Calculated properties

| Crystal | Case | Functional | Remark | Result |
|---|---|---|---|---|
| reaction Mo((CH3)3CN)2(N(CH3)2)2* → Mo((CH3)3CN)2(CH3NCH2)(N(CH3)2)* + H* on Mo(110) precovered with 9.1 H per nm² | surface cell area 1.75 nm² | rev-vdW-DF2 | this method missed its lab check on clean surfaces' barriers | barrier height from the adsorbed reactant to the transition state 0.39 eV; apparent activation energy relative to the gas-phase reactant -3.77 eV; ΔΔE_TS (covered − clean, each vs. gas phase) 0.49 eV |
| elementary step CHCHC(CC)CHCHCC* + * → CCHC(CC)CHCHCC* + H* on Ru(0001) | - | rev-vdW-DF2 | this method missed its lab check | barrier height from the adsorbed reactant to the transition state 0.50 eV |